1. 3C-carborundum, diffusion of interstitial He, path: the lowest for long-range travel, charge 0: r2SCAN meta-GGA (remark: not checked against measurements) lowest principal value of the saddle's elastic dipole less the ground state's orientation average (positive if it expands the crystal) -6.2 eV, middle principal value of the saddle's elastic dipole less the ground state's orientation average (positive if it expands the crystal) 7.0 eV, highest principal value of the saddle's elastic dipole less the ground state's orientation average (positive if it expands the crystal) 7.0 eV
2. cubic boron nitride, diffusion of interstitial O, path: the lowest for long-range travel, charge 0: r2SCAN meta-GGA (remark: not checked against measurements) lowest principal value of the saddle's elastic dipole less the ground state's orientation average (positive if it expands the crystal) -18.3 eV, middle principal value of the saddle's elastic dipole less the ground state's orientation average (positive if it expands the crystal) 9.2 eV, highest principal value of the saddle's elastic dipole less the ground state's orientation average (positive if it expands the crystal) 18.9 eV
3. β-gallium sesquioxide, diffusion of interstitial Sn, path: the lowest for long-range travel along one line, charge +2: r2SCAN meta-GGA (remark: a rival form or path lies close; not checked against measurements) lowest principal value of the saddle's elastic dipole less the ground state's orientation average (positive if it expands the crystal) -10.4 eV, middle principal value of the saddle's elastic dipole less the ground state's orientation average (positive if it expands the crystal) 4.5 eV, highest principal value of the saddle's elastic dipole less the ground state's orientation average (positive if it expands the crystal) 10.5 eV
4. alpha-aluminum(III) oxide, vacancy-mediated Be diffusion on the Al sublattice, path: the lowest for long-range travel within one plane, charge -4: HSE06 hybrid DFT (remark: the pair may not be bound; a rival form or path lies close; not checked against measurements) lowest principal value of the saddle's elastic dipole less the ground state's orientation average (positive if it expands the crystal) -1.8 eV, middle principal value of the saddle's elastic dipole less the ground state's orientation average (positive if it expands the crystal) 8.4 eV, highest principal value of the saddle's elastic dipole less the ground state's orientation average (positive if it expands the crystal) 19.7 eV